Simulation summary

Calculations on calcite-type AlBO3 with r2SCAN, harmonic yield a r2SCAN frequency of the lowest optical mode at Γ (negative values denote imaginary frequencies) of 322 cm^-1, a r2SCAN wavenumber of the highest optical mode at Γ excluding the non-analytical term of 1266 cm^-1, an ω_min at cell-doubling q-points (r2SCAN, negative if imaginary) of 201 cm^-1, a largest imaginary phonon frequency (r2SCAN, given as negative, 0 if none) of 0 cm^-1, an upper limit of the r2SCAN phonon spectrum of 1452 cm^-1 and a mean phonon wavenumber at the r²SCAN level of 616 cm^-1. With r2SCAN+U, we obtain for Sr2MnMoO6 in P21/c a shear modulus of elasticity of 63 GPa and a Young's modulus of 164 GPa. With r²SCAN, we obtain for Ta2B in I4/mcm a shear modulus of elasticity of 193.3 GPa and a Young's modulus of 465 GPa. Calculations on Sc2Be6C4O in R-3m with HSE yield a computed min. direct gap of 2.42 eV. With HSE, we obtain for Cs2ErInBr6 in C2/c (remark: 4f levels left out) a computed min. direct gap of 4.31 eV and a computed band-gap energy (incl. SOC) of 4.10 eV. With r2SCAN+U, we obtain for Fe2Ti2O7 in Cm a V/N of 13.7 A^3/atom. Calculations on Mn3IrAl in P212121 with r²SCAN yield a V/N of 14.7 A^3/atom. Calculations on SrSc2IrO6 in P63/m with r²SCAN yield a heat of formation of -2.73 eV/atom. With r²SCAN, we obtain for Zn2InN in R-3m a heat of formation of 0.18 eV/atom. With GGA-PBEsol, we obtain for LaYCo2Ru2 in P-4m2 a V/N of 16.5 A^3/atom. With r2SCAN+U, we obtain for Ba2Ni2TeIO12 in C2 a site magnetic moment (max.) of 2.02 μB and a magnetization of 0.13 T. With r²SCAN, we obtain for Ga2SiO5 in P-1 a V/N of 10.0 A^3/atom. With r2SCAN+rVV10, we obtain for LaGaTe3 in P-1 a density ρ of 5.62 g cm⁻³, a decomposition energy ΔEd (compound minus competing phases) of 167 meV atom⁻¹ and a cohesive energy of 3.94 eV/atom. Experiment gives LaGaTe3 (hexagonal) a density of 6.41 g/cm³ (X-ray density). Calculations on Ge3N4 in Pmn21 with r²SCAN yield a magnetization M of 0.00 μ_B/atom. With r²SCAN, we obtain for Li2(B2H7)(BH4) in P1 a magnetization M of 0.00 μ_B/atom. With r²SCAN, we obtain for GdSc3O6 in P63/m a site magnetic moment (max.) of 6.88 μB, a magnetization of 0.00 T and an energy change from FM to the most stable non-FM ordering of -1 meV per magnetic atom. Calculations on YZrIrO6 in Pca21 with r²SCAN yield a density ρ of 7.21 g cm⁻³ and a cohesive energy of 6.39 eV/atom. Calculations on PtSbPS4 in C2/m with r2SCAN+rVV10 yield a computed Eg of 0.64 eV. Calculations on the (111) surface of Cs2Cd3S6 in C2/c with r2SCAN+rVV10 (remark: perhaps lowered by a distortion) yield a surface energy γ of 0.37 J m-2. With PET-MAD, harmonic, on a structure that the potential relaxed and DFT didn't, we obtain for LaBiO2 in P-1 a frequency of the softest zone-centre optic mode with a machine-learning interatomic potential (negative when imaginary) of 3 cm^-1, an ω_max(Γ) (MLIP, no LO-TO splitting) of 638 cm^-1, a lowest phonon frequency at cell-doubling wavevectors from a machine-learning potential (negative if imaginary) of -40 cm^-1, a wavenumber of the largest imaginary mode from a machine-learned force field (written as negative, 0 if absent) of -40 cm^-1 and a maximum phonon frequency (machine-learning potential) of 638 cm^-1. With r²SCAN, we obtain for LaRhB in Cmmm a V/N of 17.8 A^3/atom. Calculations on CaMn3Ge in Pm with r²SCAN yield a site magnetic moment (max.) of 3.98 μB, a magnetization of 0.00 T, a magnitude of the spin polarization at the Fermi level of 0.00 % and an energy change from FM to the most stable non-FM ordering of -194 meV per magnetic atom. Calculations on YBiCoO6 in P-1 with r2SCAN+U+rVV10 yield a site magnetic moment (max.) of 1.07 μB, a magnetization of 0.00 T and an energy change from FM to the most stable non-FM ordering of -16 meV per magnetic atom. With HSE06 fit to orders, Monte Carlo, we obtain for Co3F10 in P21 (couplings: orders-hse06, transition: Néel, kelvin: 300) (remark: classical, and 398 K with the quantum factor) an antiferromagnetic ordering temperature T_N by HSE06 total-energy mapping of 271 K. Calculations on V3Si2O5(OH)4 in P31m with r2SCAN+U (remark: the magnetic order is undecided) yield a magnetization M of 0.00 μ_B/atom. With r²SCAN, we obtain for Cd3OsO6 in Ia-3 a density ρ of 7.81 g cm⁻³, a cohesive energy of 4.00 eV/atom and a DOS at EF of 0.242 per eV per atom. Calculations on SiO2 in I-42d with r²SCAN yield a heat of formation of -3.02 eV/atom. When SiO2 (quartz, P3121) is measured, the formation enthalpy is -914.4 kJ/mol (298 K). Calculations on Ge2S3 in R-3 with r2SCAN+rVV10 yield a density ρ of 3.29 g cm⁻³ and a cohesive energy of 3.82 eV/atom. With r²SCAN, we obtain for Mn2Zn2C in P-3m1 a site magnetic moment (max.) of 2.52 μB, a magnetization of 1.00 T, a magnitude of the spin polarization at the Fermi level of 27 % and an energy change from FM to the most stable non-FM ordering of 6 meV per magnetic atom. Calculations on ReRuIr2 in P-6m2 with r²SCAN yield a bulk elastic modulus of 375 GPa. With r2SCAN+rVV10, we obtain for AgBi3 in Pm a magnetization M of 0.00 μ_B/atom. With r2SCAN+rVV10, we obtain for Ta3Ni4WTe4 in P2/m a V/N of 19.3 A^3/atom.